Calculated properties

Task: estimate the PBE result for Al4AsN3 [P-43m, cubic].
Answer: computed energy separation between the highest filled and lowest empty states 0.000 eV